Relaxed structures from a DFT study of the reaction O-H* + InBr3 → O-InBr2* + HBr (first ligand exchange) on hydroxylated bixbyite In2O3(111), with 3.4 bridging OH per nm²

They can include metastable forms and reference structures, such as a clean host or a free molecule. Learned potentials proposed many of the starting structures, and made any amorphous part.

A slab (Br3H12In49O78), relaxed in r2SCAN+rVV10 with the first 49 atoms held:
142
Lattice="14.3236 0 0 -7.1618 12.4046 0 0 0 25" pbc="T T F"
H 4.276 0.312 6.001
H 11.913 3.546 6
H 5.291 8.563 6
H 0.086 6.326 6.257
H -1.729 9.163 6.256
H 1.632 9.319 6.257
O 4.125 0.157 6.938
O 12.12 3.493 6.937
O 5.232 8.755 6.94
O -0.043 6.332 7.211
O 1.694 9.202 7.211
O -1.659 9.272 7.21
O 3.449 5.996 7.622
O -3.697 6.417 7.621
O 0.241 12.394 7.621
O 8.838 3.029 7.812
O 5.363 3.233 7.812
O 7.277 6.14 7.812
O 10.528 0.131 7.859
O 2.008 3.218 7.858
O 8.942 9.053 7.859
In -1.904 5.331 8.169
In 3.492 8.091 8.17
In -1.595 11.385 8.169
In 3.666 1.933 8.328
In 7.031 1.986 8.265
In 10.812 2.209 8.328
In 9.084 5.096 8.264
In 5.364 5.319 8.264
In 7 8.26 8.328
In -0.003 8.269 8.389
In 1.7 5.216 8.525
In -3.497 8.32 8.525
In 1.79 11.269 8.525
In 0.347 2.245 8.673
In -5.394 10.978 8.673
In 5.04 11.583 8.672
O 1.87 0.644 8.817
O 12.826 1.298 8.816
O 6.782 10.46 8.818
O -0.257 4.351 9.133
O 3.517 10.007 9.134
O -3.268 10.448 9.133
O 5.279 0.783 9.196
O 11.002 4.181 9.196
O 5.197 7.437 9.195
O -1.653 7.294 9.305
O 1.667 7.327 9.305
O -0.021 10.185 9.306
O 7.318 2.253 10.322
O 5.452 4.952 10.327
O 8.722 5.215 10.328
O 10.551 1.841 10.521
O 3.476 2.338 10.513
O 7.445 8.218 10.527
O 1.95 4.893 10.688
O -3.91 8.277 10.688
O 1.958 11.639 10.693
O 0.292 2.024 10.848
O -5.561 11.14 10.843
O 5.248 11.635 10.854
In 2.055 0.872 11.168
In 5.413 1.283 11.203
In 12.533 1.344 11.168
In 10.504 4.052 11.207
In 5.575 7.067 11.203
In 6.886 10.188 11.154
In 0.002 4.145 11.316
In -3.585 10.332 11.313
In 3.556 10.321 11.322
In 7.168 4.132 11.366
In 3.825 4.204 11.438
In 8.76 1.199 11.461
In 1.793 6.934 11.453
In 8.907 6.989 11.469
In -2.054 7.394 11.461
In 0.252 10.498 11.458
O -0.283 6.258 11.789
O 1.886 9.021 11.799
O -1.62 9.529 11.768
O -1.932 3.389 11.942
O -3.269 12.386 11.947
O 5.188 9.031 11.961
O 6.875 0.071 12.121
O 10.841 5.936 12.139
O 3.78 6.433 12.154
O 5.599 3.045 12.364
O 8.892 3.324 12.376
O 7.006 6.033 12.37
O 12.642 0.933 13.3
O 1.647 0.975 13.311
O 7.203 10.49 13.292
O 3.309 4.014 13.422
O 9.145 0.83 13.456
O 0.267 3.955 13.487
O 9.015 7.489 13.475
O -3.889 10.2 13.49
O 3.574 10.585 13.536
O 0.328 10.249 13.733
O 1.545 6.983 13.78
O -1.844 7.626 13.811
In -0.321 6.043 13.978
In 2.024 9.099 14.009
In -1.78 9.692 13.961
In -1.694 3.062 14.106
In 5.396 9.47 14.078
In -3.677 12.341 14.114
In -0.003 0.006 14.211
In 7.322 0.012 14.326
In 3.478 5.962 14.28
In -3.665 6.348 14.336
In 5.234 3.142 14.44
In 7.283 6.282 14.442
In 10.836 0.169 14.478
In 1.878 2.911 14.466
In 8.97 2.946 14.452
In 8.75 9.299 14.476
O -1.994 5.065 14.772
O 5.451 5.23 14.842
O -1.794 11.619 14.777
O 7.054 2.123 14.866
O 8.956 5.048 14.881
O 3.671 1.834 15.044
O 10.898 2.272 15.024
O 3.82 8.125 14.952
O 6.873 8.3 15.029
O 5.468 11.462 15.348
O 0.015 1.943 15.396
O -5.515 11.398 15.404
O 2.132 4.789 15.646
O -4.117 8.127 15.693
O 1.919 11.961 15.67
H -0.128 1.948 16.349
H 5.451 11.264 16.3
H -5.465 11.506 16.36
H 2.38 4.797 16.579
H -4.16 8.029 16.648
H 1.879 11.725 16.601
Br 1.071 8.7 16.768
In 3.596 8.192 17.021
Br 4.065 6.051 18.176
Br 4.636 10.147 18.203

A slab (Br3H12In49O78), relaxed in r2SCAN+rVV10 with the first 49 atoms held:
142
Lattice="14.3236 0 0 -7.1618 12.4046 0 0 0 25" pbc="T T F"
H 4.276 0.312 6.001
H 11.913 3.546 6
H 5.291 8.563 6
H 0.086 6.326 6.257
H -1.729 9.163 6.256
H 1.632 9.319 6.257
O 4.125 0.157 6.938
O 12.12 3.493 6.937
O 5.232 8.755 6.94
O -0.043 6.332 7.211
O 1.694 9.202 7.211
O -1.659 9.272 7.21
O 3.449 5.996 7.622
O -3.697 6.417 7.621
O 0.241 12.394 7.621
O 8.838 3.029 7.812
O 5.363 3.233 7.812
O 7.277 6.14 7.812
O 10.528 0.131 7.859
O 2.008 3.218 7.858
O 8.942 9.053 7.859
In -1.904 5.331 8.169
In 3.492 8.091 8.17
In -1.595 11.385 8.169
In 3.666 1.933 8.328
In 7.031 1.986 8.265
In 10.812 2.209 8.328
In 9.084 5.096 8.264
In 5.364 5.319 8.264
In 7 8.26 8.328
In -0.003 8.269 8.389
In 1.7 5.216 8.525
In -3.497 8.32 8.525
In 1.79 11.269 8.525
In 0.347 2.245 8.673
In -5.394 10.978 8.673
In 5.04 11.583 8.672
O 1.87 0.644 8.817
O 12.826 1.298 8.816
O 6.782 10.46 8.818
O -0.257 4.351 9.133
O 3.517 10.007 9.134
O -3.268 10.448 9.133
O 5.279 0.783 9.196
O 11.002 4.181 9.196
O 5.197 7.437 9.195
O -1.653 7.294 9.305
O 1.667 7.327 9.305
O -0.021 10.185 9.306
O 7.322 2.24 10.334
O 5.452 4.952 10.325
O 8.727 5.21 10.334
O 10.539 1.851 10.529
O 3.473 2.346 10.514
O 7.447 8.216 10.523
O 1.949 4.891 10.681
O -3.9 8.266 10.688
O 1.96 11.646 10.701
O 0.287 2.023 10.846
O -5.56 11.132 10.844
O 5.258 11.641 10.842
In 12.528 1.337 11.132
In 2.062 0.869 11.16
In 5.426 1.28 11.208
In 10.485 4.053 11.214
In 5.562 7.067 11.208
In 6.884 10.182 11.167
In 0.014 4.155 11.283
In -3.573 10.327 11.31
In 3.569 10.332 11.318
In 7.155 4.133 11.369
In -2.048 7.379 11.448
In 8.764 1.198 11.492
In 3.818 4.215 11.461
In 1.787 6.929 11.463
In 8.898 6.99 11.464
In 0.261 10.479 11.467
O -0.291 6.248 11.793
O 1.885 9.026 11.783
O -1.602 9.501 11.806
O -1.922 3.392 11.895
O 5.188 9.036 11.945
O -3.25 12.382 11.933
O 6.901 0.047 12.147
O 3.763 6.42 12.134
O 10.86 5.929 12.162
O 5.571 3.055 12.351
O 8.871 3.336 12.402
O 7.001 6.032 12.379
O 12.595 0.92 13.287
O 1.642 0.97 13.28
O 7.154 10.492 13.312
O 9.174 0.903 13.513
O 0.276 3.989 13.458
O 3.305 4.072 13.465
O 9.005 7.51 13.456
O -3.89 10.199 13.456
O 3.598 10.656 13.501
O 1.49 6.98 13.809
O -1.821 7.563 13.846
O 0.36 10.194 13.831
In -1.59 2.999 13.977
In -0.332 6.008 13.997
In 2.101 9.08 13.97
In -1.8 9.652 13.997
In 5.351 9.402 14.113
In -3.678 12.332 14.099
In 14.315 0.002 14.205
In 3.497 6.049 14.336
In -3.669 6.433 14.331
In 0.163 12.379 14.344
In 5.191 3.16 14.432
In 10.836 0.157 14.499
In 1.888 2.92 14.479
In 8.857 2.946 14.49
In 7.294 6.29 14.459
In 8.736 9.327 14.46
O 6.959 2.065 14.779
O 3.782 8.133 14.774
O -1.8 11.585 14.771
O -2.05 4.944 14.898
O 9.031 5.076 14.884
O 5.478 5.227 14.863
O 3.655 1.822 15.025
O 10.963 2.448 15.041
O 6.909 8.302 15.03
O 0.041 1.942 15.294
O -5.503 11.422 15.383
O 5.444 11.517 15.413
O -4.012 8.289 15.586
O 2.129 4.787 15.667
O 1.947 11.935 15.73
H -0.228 2.033 16.234
H -5.432 11.537 16.337
H 5.503 11.477 16.375
H -4.012 8.083 16.53
H 2.158 4.806 16.628
H 1.879 12.331 16.608
In 11.183 3.902 16.653
Br 8.898 2.84 17.398
Br -3.192 6.124 17.879
Br -1.383 2.594 18.019

A slab (Br3H12In49O78), relaxed in r2SCAN+rVV10 with the first 49 atoms held:
142
Lattice="14.3236 0 0 -7.1618 12.4046 0 0 0 25" pbc="T T F"
H 4.276 0.312 6.001
H 11.913 3.546 6
H 5.291 8.563 6
H 0.086 6.326 6.257
H -1.729 9.163 6.256
H 1.632 9.319 6.257
O 4.125 0.157 6.938
O 12.12 3.493 6.937
O 5.232 8.755 6.94
O -0.043 6.332 7.211
O 1.694 9.202 7.211
O -1.659 9.272 7.21
O 3.449 5.996 7.622
O -3.697 6.417 7.621
O 0.241 12.394 7.621
O 8.838 3.029 7.812
O 5.363 3.233 7.812
O 7.277 6.14 7.812
O 10.528 0.131 7.859
O 2.008 3.218 7.858
O 8.942 9.053 7.859
In -1.904 5.331 8.169
In 3.492 8.091 8.17
In -1.595 11.385 8.169
In 3.666 1.933 8.328
In 7.031 1.986 8.265
In 10.812 2.209 8.328
In 9.084 5.096 8.264
In 5.364 5.319 8.264
In 7 8.26 8.328
In -0.003 8.269 8.389
In 1.7 5.216 8.525
In -3.497 8.32 8.525
In 1.79 11.269 8.525
In 0.347 2.245 8.673
In -5.394 10.978 8.673
In 5.04 11.583 8.672
O 1.87 0.644 8.817
O 12.826 1.298 8.816
O 6.782 10.46 8.818
O -0.257 4.351 9.133
O 3.517 10.007 9.134
O -3.268 10.448 9.133
O 5.279 0.783 9.196
O 11.002 4.181 9.196
O 5.197 7.437 9.195
O -1.653 7.294 9.305
O 1.667 7.327 9.305
O -0.021 10.185 9.306
O 7.322 2.236 10.334
O 5.446 4.943 10.325
O 8.716 5.2 10.328
O 10.545 1.846 10.53
O 3.475 2.338 10.524
O 7.448 8.215 10.518
O 1.944 4.881 10.683
O -3.906 8.281 10.686
O 1.962 11.648 10.7
O 0.284 2.017 10.849
O -5.559 11.138 10.846
O 5.261 11.646 10.852
In 2.056 0.869 11.171
In 5.423 1.277 11.21
In 12.529 1.341 11.162
In 10.494 4.049 11.207
In 5.559 7.064 11.205
In 6.887 10.18 11.169
In 0.004 4.141 11.299
In -3.583 10.331 11.313
In 3.572 10.319 11.304
In 7.156 4.128 11.365
In -2.056 7.393 11.45
In 8.768 1.199 11.494
In 3.816 4.212 11.461
In 1.785 6.921 11.455
In 8.9 6.986 11.453
In 0.267 10.487 11.46
O -0.295 6.248 11.77
O 1.882 9.018 11.768
O -1.606 9.531 11.777
O -1.933 3.381 11.939
O 5.193 9.029 11.942
O -3.258 12.381 11.951
O 10.84 5.934 12.113
O 3.76 6.416 12.133
O 6.906 0.059 12.156
O 5.588 3.043 12.365
O 8.885 3.328 12.396
O 6.995 6.029 12.367
O 1.629 0.962 13.306
O 12.598 0.961 13.335
O 7.171 10.48 13.306
O 9.02 7.493 13.45
O 9.182 0.918 13.526
O 0.288 3.953 13.465
O 3.316 4.063 13.464
O -3.888 10.192 13.487
O 3.59 10.635 13.465
O 1.483 6.975 13.802
O -1.861 7.611 13.806
O 0.364 10.202 13.802
In -0.349 6.024 13.953
In 2.098 9.075 13.953
In -1.777 9.677 13.96
In -1.624 3.046 14.071
In 5.358 9.393 14.112
In -3.686 12.328 14.116
In 7.145 12.392 14.22
In 3.494 6.044 14.333
In 10.648 6.352 14.304
In 0.162 12.394 14.348
In 5.199 3.158 14.44
In 7.278 6.284 14.441
In 10.838 0.095 14.479
In 1.887 2.919 14.473
In 8.874 2.962 14.482
In 8.745 9.293 14.468
O -2.031 5.018 14.713
O 6.993 2.086 14.844
O 8.967 5.049 14.844
O 3.777 8.131 14.768
O -1.793 11.596 14.775
O 5.469 5.225 14.871
O 3.657 1.82 15.033
O 6.91 8.287 15.03
O 10.934 2.276 15.198
O 0.02 1.939 15.377
O -5.511 11.397 15.401
O 5.454 11.427 15.357
O 2.172 4.772 15.677
O -4.112 8.112 15.682
O 1.926 11.881 15.677
H -0.122 2.065 16.328
H 5.427 11.446 16.327
H -5.462 11.511 16.357
H 2.201 4.801 16.638
H -4.204 7.979 16.63
H 1.929 11.925 16.64
In 11.076 2.521 17.269
Br 8.726 3.209 17.718
Br -1.236 3.861 17.905
Br 11.479 0.19 18.205

A slab (Br3H12In49O78), relaxed in r2SCAN+rVV10 with the first 49 atoms held:
142
Lattice="14.3236 0 0 -7.1618 12.4046 0 0 0 25" pbc="T T F"
H 4.276 0.312 6.001
H 11.913 3.546 6
H 5.291 8.563 6
H 0.086 6.326 6.257
H -1.729 9.163 6.256
H 1.632 9.319 6.257
O 4.125 0.157 6.938
O 12.12 3.493 6.937
O 5.232 8.755 6.94
O -0.043 6.332 7.211
O 1.694 9.202 7.21
O -1.659 9.272 7.21
O 3.449 5.996 7.622
O -3.696 6.416 7.621
O 0.241 12.394 7.621
O 8.838 3.029 7.812
O 5.363 3.233 7.812
O 7.277 6.14 7.812
O 10.528 0.13 7.859
O 2.008 3.218 7.858
O 8.942 9.052 7.859
In -1.904 5.331 8.169
In 3.492 8.091 8.17
In -1.595 11.385 8.169
In 3.666 1.933 8.328
In 7.031 1.986 8.265
In 10.812 2.209 8.328
In 9.084 5.096 8.264
In 5.364 5.319 8.264
In 7 8.26 8.328
In -0.003 8.269 8.389
In 1.7 5.216 8.525
In -3.497 8.32 8.525
In 1.79 11.269 8.525
In 0.347 2.245 8.673
In -5.394 10.978 8.673
In 5.04 11.583 8.672
O 1.87 0.644 8.817
O 12.826 1.298 8.816
O 6.782 10.46 8.818
O -0.257 4.351 9.133
O 3.517 10.007 9.134
O -3.268 10.448 9.133
O 5.279 0.783 9.196
O 11.002 4.181 9.196
O 5.198 7.437 9.195
O -1.653 7.294 9.305
O 1.667 7.327 9.305
O -0.021 10.185 9.306
O 7.318 2.253 10.322
O 5.453 4.952 10.327
O 8.722 5.215 10.328
O 10.551 1.841 10.521
O 3.476 2.338 10.512
O 7.445 8.218 10.527
O 1.95 4.893 10.688
O -3.91 8.277 10.688
O 1.959 11.639 10.694
O 0.291 2.024 10.848
O -5.56 11.14 10.842
O 5.247 11.635 10.855
In 2.055 0.871 11.167
In 5.413 1.283 11.203
In 12.533 1.345 11.167
In 10.503 4.052 11.207
In 5.575 7.067 11.203
In 6.887 10.188 11.154
In 0.002 4.145 11.316
In -3.584 10.332 11.313
In 3.556 10.321 11.323
In 7.168 4.132 11.366
In 3.825 4.204 11.437
In 8.76 1.199 11.462
In 1.792 6.934 11.452
In 8.907 6.989 11.469
In -2.053 7.394 11.461
In 0.253 10.498 11.459
O -0.282 6.259 11.789
O 1.886 9.021 11.801
O -1.618 9.529 11.768
O -1.932 3.39 11.941
O -3.27 12.386 11.947
O 5.188 9.032 11.96
O 6.876 0.071 12.121
O 10.841 5.937 12.138
O 3.779 6.432 12.153
O 5.599 3.046 12.363
O 8.892 3.324 12.376
O 7.005 6.033 12.37
O 12.642 0.934 13.299
O 1.647 0.974 13.31
O 7.204 10.49 13.291
O 3.308 4.012 13.421
O 9.146 0.829 13.456
O 0.267 3.954 13.486
O 9.015 7.489 13.476
O -3.888 10.199 13.489
O 3.574 10.582 13.541
O 0.33 10.249 13.736
O 1.543 6.984 13.783
O -1.844 7.627 13.811
In -0.323 6.042 13.977
In 2.026 9.096 14.011
In -1.779 9.693 13.96
In -1.695 3.062 14.104
In 5.399 9.47 14.076
In -3.679 12.339 14.114
In -0.004 0.007 14.21
In 7.321 0.014 14.326
In 3.478 5.96 14.279
In -3.665 6.348 14.335
In 5.232 3.141 14.439
In 7.283 6.281 14.442
In 10.835 0.17 14.481
In 1.877 2.911 14.466
In 8.97 2.946 14.453
In 8.752 9.298 14.477
O -1.995 5.065 14.772
O 5.451 5.229 14.84
O -1.795 11.619 14.777
O 7.052 2.125 14.864
O 8.956 5.048 14.882
O 3.83 8.116 14.947
O 3.67 1.833 15.044
O 10.898 2.274 15.023
O 6.874 8.3 15.031
O 5.467 11.466 15.347
O 0.018 1.942 15.395
O -5.511 11.398 15.403
O 2.132 4.788 15.645
O -4.117 8.127 15.693
O 1.915 11.991 15.677
H -0.122 1.948 16.349
H 5.459 11.264 16.299
H -5.457 11.506 16.359
H 2.38 4.798 16.577
H -4.167 8.025 16.648
H 1.872 11.689 16.589
Br 1.121 8.747 16.782
In 3.639 8.179 17.017
Br 4.061 6.033 18.178
Br 4.726 10.106 18.202

A slab (Br2H11In49O78), relaxed in r2SCAN+rVV10 with the first 49 atoms held:
140
Lattice="14.3236 0 0 -7.1618 12.4046 0 0 0 25" pbc="T T F"
H 4.276 0.312 6.001
H 11.913 3.546 6
H 5.291 8.563 6
H 0.086 6.326 6.257
H -1.729 9.163 6.256
H 1.632 9.319 6.257
O 4.125 0.157 6.938
O 12.12 3.493 6.937
O 5.232 8.755 6.94
O -0.043 6.332 7.211
O 1.694 9.202 7.211
O -1.659 9.272 7.21
O 3.449 5.996 7.622
O -3.697 6.417 7.621
O 0.241 12.394 7.621
O 8.838 3.029 7.812
O 5.363 3.233 7.812
O 7.277 6.14 7.812
O 10.528 0.131 7.859
O 2.008 3.218 7.858
O 8.942 9.053 7.859
In -1.904 5.331 8.169
In 3.492 8.091 8.17
In -1.595 11.385 8.169
In 3.666 1.933 8.328
In 7.031 1.986 8.265
In 10.812 2.209 8.328
In 9.084 5.096 8.264
In 5.364 5.319 8.264
In 7 8.26 8.328
In -0.003 8.269 8.389
In 1.7 5.216 8.525
In -3.497 8.32 8.525
In 1.79 11.269 8.525
In 0.347 2.245 8.673
In -5.394 10.978 8.673
In 5.04 11.583 8.672
O 1.87 0.644 8.817
O 12.826 1.298 8.816
O 6.782 10.46 8.818
O -0.257 4.351 9.133
O 3.517 10.007 9.134
O -3.268 10.448 9.133
O 5.279 0.783 9.196
O 11.002 4.181 9.196
O 5.197 7.437 9.195
O -1.653 7.294 9.305
O 1.667 7.327 9.305
O -0.021 10.185 9.306
O 7.325 2.228 10.338
O 5.45 4.94 10.327
O 8.723 5.187 10.34
O 3.475 2.352 10.521
O 7.451 8.205 10.522
O 10.543 1.83 10.551
O 1.94 4.888 10.683
O -3.901 8.277 10.693
O 1.956 11.652 10.71
O 0.299 2.03 10.837
O -5.55 11.141 10.833
O 5.26 11.647 10.844
In 12.551 1.352 11.146
In 2.053 0.871 11.167
In 5.388 1.311 11.187
In 10.499 4.032 11.211
In 5.566 7.075 11.211
In 6.895 10.18 11.166
In 0.001 4.148 11.307
In -3.58 10.336 11.314
In 3.577 10.333 11.317
In 7.158 4.119 11.367
In 0.265 10.482 11.44
In 8.767 1.183 11.533
In 3.812 4.229 11.464
In 1.78 6.93 11.452
In 8.905 6.978 11.466
In -2.061 7.389 11.461
O -0.291 6.259 11.77
O 1.863 9.036 11.776
O -1.592 9.541 11.789
O -1.926 3.393 11.929
O 5.192 9.046 11.956
O -3.262 12.389 11.951
O 6.855 0.055 12.087
O 10.838 5.915 12.131
O 3.758 6.431 12.118
O 5.593 3.042 12.385
O 8.884 3.254 12.391
O 6.998 6.018 12.374
O 1.634 0.977 13.297
O 12.683 0.96 13.27
O 7.248 10.459 13.268
O 0.275 3.968 13.474
O 3.307 4.083 13.462
O 9.032 7.47 13.466
O -3.88 10.188 13.475
O 3.558 10.68 13.484
O 9.055 0.734 13.651
O 1.486 6.998 13.795
O -1.861 7.622 13.788
In 2.099 9.09 13.944
O 0.367 10.265 13.909
In -0.339 6.042 13.958
In -1.788 9.678 13.972
In -1.66 3.08 14.099
In 5.385 9.442 14.132
In -3.739 12.341 14.112
In 7.114 0.081 14.207
In 7.166 12.37 14.222
In 3.493 6.072 14.328
In 10.654 6.339 14.332
In 10.969 0.2 14.384
In 1.871 2.936 14.478
In 8.936 2.96 14.475
In 5.181 3.198 14.454
In 7.274 6.292 14.453
In 8.757 9.287 14.461
O 3.789 8.155 14.737
O -1.994 5.074 14.777
O -1.857 11.613 14.783
O 7.002 2.135 14.89
O 10.889 2.319 14.94
O 8.943 5.043 14.891
O 5.455 5.251 14.888
O 3.655 1.842 15.028
O 6.926 8.291 15.031
O 5.569 11.349 15.301
O 0.009 1.952 15.361
O -5.467 11.407 15.397
O 2.169 4.803 15.677
O -4.075 8.133 15.678
H -0.128 1.859 16.319
H -5.462 11.552 16.351
O 3.224 12.302 16.502
H 2.26 4.822 16.634
H -4.16 8.026 16.63
H 10.259 0.799 16.824
In 4.97 11.397 17.265
Br 13.664 0.62 18.414
Br 4.464 9.274 18.381

A slab (Br2H11In49O78), relaxed in r2SCAN+rVV10 with the first 49 atoms held:
140
Lattice="14.3236 0 0 -7.1618 12.4046 0 0 0 25" pbc="T T F"
H 4.276 0.312 6.001
H 11.913 3.546 6
H 5.291 8.563 6
H 0.086 6.326 6.257
H -1.729 9.163 6.256
H 1.632 9.319 6.257
O 4.125 0.157 6.938
O 12.12 3.493 6.937
O 5.232 8.755 6.94
O -0.043 6.332 7.211
O 1.694 9.202 7.211
O -1.659 9.272 7.21
O 3.449 5.996 7.622
O -3.697 6.417 7.621
O 0.241 12.394 7.621
O 8.838 3.029 7.812
O 5.363 3.233 7.812
O 7.277 6.14 7.812
O 10.528 0.131 7.859
O 2.008 3.218 7.858
O 8.942 9.053 7.859
In -1.904 5.331 8.169
In 3.492 8.091 8.17
In -1.595 11.385 8.169
In 3.666 1.933 8.328
In 7.031 1.986 8.265
In 10.812 2.209 8.328
In 9.084 5.096 8.264
In 5.364 5.319 8.264
In 7 8.26 8.328
In -0.003 8.269 8.389
In 1.7 5.216 8.525
In -3.497 8.32 8.525
In 1.79 11.269 8.525
In 0.347 2.245 8.673
In -5.394 10.978 8.673
In 5.04 11.583 8.672
O 1.87 0.644 8.817
O 12.826 1.298 8.816
O 6.782 10.46 8.818
O -0.257 4.351 9.133
O 3.517 10.007 9.134
O -3.268 10.448 9.133
O 5.279 0.783 9.196
O 11.002 4.181 9.196
O 5.197 7.437 9.195
O -1.653 7.294 9.305
O 1.667 7.327 9.305
O -0.021 10.185 9.306
O 7.324 2.228 10.338
O 5.449 4.94 10.328
O 8.724 5.186 10.339
O 3.474 2.353 10.522
O 7.451 8.205 10.522
O 10.542 1.831 10.55
O 1.941 4.888 10.683
O -3.9 8.276 10.693
O 1.955 11.653 10.709
O 0.299 2.029 10.837
O -5.55 11.14 10.833
O 5.26 11.648 10.844
In 12.551 1.353 11.146
In 2.053 0.871 11.168
In 5.387 1.311 11.187
In 10.5 4.033 11.211
In 5.566 7.075 11.212
In 6.895 10.18 11.165
In 0.003 4.147 11.307
In -3.579 10.335 11.314
In 3.575 10.333 11.316
In 7.158 4.119 11.366
In 0.265 10.482 11.439
In 8.766 1.184 11.532
In 3.811 4.23 11.466
In 1.782 6.929 11.453
In 8.905 6.978 11.466
In -2.06 7.388 11.46
O -0.291 6.258 11.77
O 1.862 9.036 11.776
O -1.591 9.54 11.79
O -1.925 3.395 11.93
O 5.191 9.047 11.953
O -3.263 12.39 11.95
O 6.855 0.055 12.086
O 10.839 5.916 12.131
O 3.759 6.43 12.123
O 5.594 3.042 12.385
O 8.883 3.255 12.39
O 6.998 6.019 12.373
O 1.633 0.977 13.298
O 12.684 0.961 13.27
O 7.249 10.46 13.268
O 0.275 3.966 13.475
O 3.307 4.084 13.465
O 9.034 7.47 13.465
O -3.879 10.187 13.474
O 3.557 10.68 13.481
O 9.054 0.735 13.648
O 1.486 7 13.796
O -1.859 7.622 13.788
In 2.098 9.092 13.945
O 0.366 10.265 13.909
In -0.338 6.041 13.958
In -1.788 9.677 13.971
In -1.66 3.08 14.1
In 5.385 9.443 14.128
In -3.739 12.34 14.111
In 7.114 0.081 14.207
In 7.165 12.37 14.223
In 3.492 6.074 14.335
In 10.655 6.339 14.332
In 10.966 0.201 14.381
In 1.872 2.935 14.48
In 8.937 2.961 14.474
In 5.181 3.197 14.454
In 7.275 6.292 14.452
In 8.757 9.287 14.461
O 3.788 8.158 14.736
O -1.993 5.073 14.778
O -1.857 11.612 14.783
O 7.003 2.135 14.887
O 10.889 2.318 14.938
O 8.944 5.043 14.888
O 5.456 5.251 14.883
O 3.656 1.84 15.029
O 6.926 8.292 15.029
O 5.566 11.351 15.298
O 0.011 1.948 15.366
O -5.464 11.406 15.396
O 2.168 4.803 15.679
O -4.076 8.133 15.678
H -0.13 1.853 16.322
H -5.449 11.553 16.35
O 3.197 12.273 16.487
H 2.255 4.823 16.636
H -4.165 8.023 16.629
H 10.21 0.758 16.83
In 4.941 11.369 17.256
Br 4.425 9.21 18.298
Br 13.601 0.606 18.427

A slab (Br2H11In49O78), relaxed in r2SCAN+rVV10 with the first 49 atoms held:
140
Lattice="14.3236 0 0 -7.1618 12.4046 0 0 0 25" pbc="T T F"
H 4.276 0.312 6.001
H 11.913 3.546 6
H 5.291 8.563 6
H 0.086 6.326 6.257
H -1.729 9.163 6.256
H 1.632 9.319 6.257
O 4.125 0.157 6.938
O 12.12 3.493 6.937
O 5.232 8.755 6.94
O -0.043 6.332 7.211
O 1.694 9.202 7.211
O -1.659 9.272 7.21
O 3.449 5.996 7.622
O -3.697 6.417 7.621
O 0.241 12.394 7.621
O 8.838 3.029 7.812
O 5.363 3.233 7.812
O 7.277 6.14 7.812
O 10.528 0.131 7.859
O 2.008 3.218 7.858
O 8.942 9.053 7.859
In -1.904 5.331 8.169
In 3.492 8.091 8.17
In -1.595 11.385 8.169
In 3.666 1.933 8.328
In 7.031 1.986 8.265
In 10.812 2.209 8.328
In 9.084 5.096 8.264
In 5.364 5.319 8.264
In 7 8.26 8.328
In -0.003 8.269 8.389
In 1.7 5.216 8.525
In -3.497 8.32 8.525
In 1.79 11.269 8.525
In 0.347 2.245 8.673
In -5.394 10.978 8.673
In 5.04 11.583 8.672
O 1.87 0.644 8.817
O 12.826 1.298 8.816
O 6.782 10.46 8.818
O -0.257 4.351 9.133
O 3.517 10.007 9.134
O -3.268 10.448 9.133
O 5.279 0.783 9.196
O 11.002 4.181 9.196
O 5.197 7.437 9.195
O -1.653 7.294 9.305
O 1.667 7.327 9.305
O -0.021 10.185 9.306
O 7.322 2.242 10.333
O 5.455 4.94 10.328
O 8.721 5.215 10.339
O 10.553 1.844 10.534
O 3.478 2.342 10.529
O 7.454 8.197 10.52
O 1.937 4.881 10.693
O -3.912 8.274 10.705
O 1.945 11.659 10.677
O -5.542 11.142 10.835
O 5.267 11.65 10.843
O 0.286 2.018 10.85
In 6.907 10.183 11.119
In 2.054 0.872 11.186
In 5.423 1.282 11.209
In 12.534 1.34 11.189
In 10.503 4.051 11.215
In 5.561 7.052 11.195
In -0.001 4.131 11.319
In -3.563 10.338 11.305
In 3.551 10.353 11.277
In 7.167 4.128 11.372
In 8.767 1.2 11.492
In 3.816 4.213 11.466
In 1.78 6.928 11.455
In 8.893 6.99 11.495
In -2.062 7.389 11.465
In 0.265 10.492 11.457
O -0.3 6.243 11.782
O 1.885 9.026 11.765
O -1.594 9.521 11.769
O 5.184 9.045 11.857
O -1.937 3.382 11.97
O -3.258 12.387 11.951
O 6.886 0.053 12.144
O 3.76 6.418 12.12
O 10.8 5.949 12.169
O 5.603 3.045 12.378
O 8.893 3.327 12.393
O 6.979 6.031 12.398
O 7.247 10.412 13.248
O 1.635 0.95 13.323
O 12.655 0.904 13.338
O 3.578 10.691 13.425
O 9.158 0.835 13.498
O 0.278 3.937 13.494
O 3.341 4.074 13.474
O 8.901 7.482 13.54
O -3.842 10.18 13.464
O 1.493 6.994 13.813
O -1.87 7.611 13.805
O 0.371 10.199 13.801
In 5.342 9.496 13.934
In -0.338 6.022 13.966
In 2.118 9.102 13.952
In -1.752 9.679 13.957
In -1.67 3.029 14.139
In -3.661 12.343 14.117
In 3.496 6.06 14.32
In 7.148 12.337 14.255
In 0.184 12.401 14.343
In 10.653 6.337 14.36
In 10.877 0.134 14.517
In 1.899 2.916 14.47
In 8.99 2.924 14.469
In 5.246 3.168 14.453
In 7.288 6.265 14.478
In 8.812 9.336 14.477
O 3.853 8.157 14.668
O -1.998 5.043 14.776
O -1.772 11.608 14.772
O 7.062 2.122 14.885
O 8.97 5.037 14.906
O 5.483 5.261 14.907
O 3.69 1.841 15.027
O 10.917 2.241 15.063
O 6.866 8.452 15.262
O 0.03 1.92 15.406
O 5.59 11.221 15.409
O -5.439 11.399 15.361
O 2.184 4.791 15.682
O -4.09 8.132 15.683
O 1.972 11.838 15.674
H -5.436 11.4 16.333
H -0.103 1.907 16.361
H 2.309 4.799 16.635
H -4.162 8.078 16.641
H 1.968 11.725 16.629
In 6.095 9.716 16.821
Br 4.075 9.099 18.109
Br 8.083 10.23 18.28
